transition-state theory on rev-vdW-DF2//r2SCAN+rVV10 (no better than guessing on published processes) run on bare Cu(110) vs. a-SiO₂ (4.1 OH/nm²), initial uptake of HfCl4 with no inhibitor, precursor partial pressure 10 Pa (remark: this method missed its lab check on sticking probabilities; first steps on ideal surfaces, not a film's selectivity; one patch of a glass that a learned potential made; the limits are for a further step that takes 1 s or no time; the slab has a lower form; this approach missed its lab check on selectivity; uptake on Cu(110) may be too high) finished: lower limit of the common logarithm of the Cu(110)-to-SiO₂ uptake-rate ratio at 250 °C = -3.7, lower limit of the common logarithm of the Cu(110)-to-SiO₂ uptake-rate ratio at 350 °C = -5.0, maximum log10 ratio of uptake rates, Cu(110) over SiO₂, at 250 °C (upper bound) = 0.4, maximum log10 ratio of uptake rates, Cu(110) over SiO₂, at 350 °C (upper bound) = 1.0